First-principles data

YAG (Y3Al5O12) in Ia-3d, Rh on Y's site / DFT-HSE06 (remark: a further charge may be stable) / lowest stable defect charge state -2 e
dysprosium oxide in Ia$\bar{3}$, selenium replacing oxygen ($\mathrm{Se_{O}}$) / DD-RSH-CAM (remark: a further charge may be stable; a charge may not be stable) / lowest stable defect charge state -2 e